Computed values

* hexagonal Nb2MnFe3 (#194): DFT-r2SCAN formation energy -0.03 eV atom⁻¹
* orthorhombic NbNi3P3 (#63): r²SCAN+rVV10 formation energy -0.54 eV atom⁻¹
* triclinic Ge3O5 (#1): DFT-r2SCAN formation energy -1.59 eV atom⁻¹
* NbGe6 (Cmcm): DFT-r2SCAN formation energy -0.02 eV atom⁻¹
* monoclinic V2SiO6 (#14): r²SCAN+U formation energy -2.64 eV atom⁻¹
* cubic Cr3Be3C (#227): DFT-r2SCAN formation energy -0.10 eV atom⁻¹
* Li2Pd5Te (I4/mmm): DFT-r2SCAN formation energy -0.45 eV atom⁻¹
* tetragonal FeCoAu2 (#129): DFT-r2SCAN formation energy -0.09 eV atom⁻¹
* orthorhombic PdTiO2 (#25): r²SCAN+U formation energy -2.29 eV atom⁻¹
* monoclinic InAl4As5 (#4): r²SCAN+rVV10 formation energy -0.55 eV atom⁻¹
* monoclinic Mn3Fe9O16 (#3): DFT-HSE06 formation energy -1.80 eV atom⁻¹
* Ag2AlBO4 (P21/c): DFT-r2SCAN formation energy -1.86 eV atom⁻¹
* monoclinic AuSbO4 (#14): DFT-r2SCAN formation energy -0.88 eV atom⁻¹
* monoclinic Y2Zn2O5 (#14): DFT-r2SCAN formation energy -2.81 eV atom⁻¹
* hexagonal Sr3MnAsF5 (#186): DFT-HSE06 formation energy -3.23 eV atom⁻¹
* monoclinic Ru2CuSn (#6): DFT-r2SCAN formation energy 0.02 eV atom⁻¹